First-principles data

formula  space group  case  theory  result
Cd2TeSe  P-4m2  (112) surface  r²SCAN  ionization energy 5.70 eV
CdAsS₃  C2/m, No. 12  -  HSE06  computed direct band gap 2.90 eV; computed Eg (with SOC) 2.57 eV
MgZnSi₂P₄  I4̄, No. 82  -  the study of doping limits (r²SCAN+rVV10, against HSE06's band edges)  n-type Fermi-level limit below EC -0.17 eV; Fermi-level limit for hole doping, measured upward from the top of the valence band 0.52 eV; min(n-type doping limit below CBM, p-type doping limit above VBM) -0.17 eV
Hg2CdSe2S  Cmc21  -  r²SCAN+rVV10  net magnetic moment μ 0.00 Bohr magnetons per atom
Co3Pd2  I4/mmm  -  r²SCAN  modulus of rigidity 49 GPa; Young's modulus of elasticity 134 GPa
La₅InSe₄  I4/m, No. 87  -  r²SCAN+rVV10  net magnetic moment μ 0.00 Bohr magnetons per atom
Ta3AlC  Cmcm  dilute Ru solute  r²SCAN  Ru solution enthalpy 0.20 eV; solution energy of Ru at the solubility limit 1.98 eV; volume change per Ru solute atom 0.4 Å3
MnFeCo₆  Amm2, No. 38  -  r²SCAN  maximum on-site magnetic moment 3.37 μB; μ0M 2.27 T; unsigned degree of spin polarisation at EF 59 %; ferromagnetic stabilization energy relative to the lowest competing magnetic order 140 meV per magnetic atom